Task: estimate the PBEsol result for AuSb2 (space group Pa-3).
Answer: near-Fermi-level density of states (DOS, window half-width ≈ 0.4 eV) 0.435 states/eV per atom

Q: What does r2SCAN give for substitutional iodine on the sulfur site (I_S) (site 1 of 3) in TaMoS3Se (space group P3m1) (1 in 12)?
A: The near-Fermi-level density of states (DOS, window half-width ≈ 0.4 eV) is 0.224 states/eV per atom.

Q: What does PBEsol give for substitutional zirconium on the tungsten site (Zr_W) (site 3 of 4) in WMo (space group Pmm2) (1 in 16)?
A: The near-Fermi-level density of states (DOS, window half-width ≈ 0.4 eV) is 0.515 states/eV per atom.

Task: estimate the PBEsol result for the neutral tantalum vacancy (V_Ta) (site 1 of 2) in Ta2NbWC4 (space group P3m1) (32-atom cell).
Answer: near-Fermi-level density of states (DOS, window half-width ≈ 0.4 eV) 0.255 states/eV per atom

Q: What does optB88-vdW give for RhCuAl4 (space group I422)?
A: The near-Fermi-level density of states (DOS, window half-width ≈ 0.4 eV) is 0.423 states/eV per atom.

Task: estimate the PBEsol result for Cu substituting for Ni in Li4NiHg2Sn (space group R3m) (1 in 4).
Answer: near-Fermi-level density of states (DOS, window half-width ≈ 0.4 eV) 0.332 states/eV per atom

Q: What does PBE+D3 give for La2AgCuSi2 (space group P-6m2)?
A: The near-Fermi-level density of states (DOS, window half-width ≈ 0.4 eV) is 0.677 states/eV per atom.

Task: estimate the PBEsol result for neutral antisite aluminum on the copper sublattice (Al_Cu) in CoCuAl2 (space group P4/mmm) (32-atom cell).
Answer: near-Fermi-level density of states (DOS, window half-width ≈ 0.4 eV) 0.407 states/eV per atom, DOS spin polarization near EF -2.35 %, net spin magnetisation per cell 2.315 μB and max. atomic spin moment ms 0.335 μB